DFT results

- Pt/Ru(0001) at 300 °C and 100 Pa: RPBE (remark: counted from water less hydrogen) energy of adsorbed O 2.26 eV